initially bare Mo(110), then modified (added H: 4.8 per nm²), recoil ejection of Mo from the surface, kick along the outward normal to the Mo atom, which has 10 Mo-Mo and 2 Mo-H bonds to the surface and lies 1.10 Å below the highest atom, 0.84 nm² cell at 0 K, one trajectory after a recoil of 8.122 eV; r2SCAN molecular dynamics; vertical rise Δz of Mo at 139.39 fs 3.51 Å; vertical rise Δz of Mo at 181.19 fs 4.01 Å